Calculated properties

With ωB97M-V/SMD//B3LYP-D4 with no outer waters, we obtain for the aqueous conversion of [Ge(C6H4O2)(OH)2(H2O)] (trigonal bipyramidal, singlet, ligand bound by 2 phenolic O) to [Ge(C6H4O2)(OH)2] (tetrahedral, singlet, ligand bound by 2 phenolic O) (balanced by liquid water; ligand, in any protonation state: catecholate) (remark: not checked against measurements) a standard Gibbs energy change at 25 °C of 8.1 kJ/mol.
With ωB97M-V/C-PCM//B3LYP-D4 with no outer waters, we obtain for the reaction of [Ce(H2O)8]³⁺ with H2PO4⁻ in water to give [Ce(H2PO4)(H2O)7]²⁺ and H2O (ligand, in any protonation state: phosphate) (remark: the same calculation in ωB97M-V/SMD missed its lab check) a log10 of the binding constant at 25 °C of 8.1.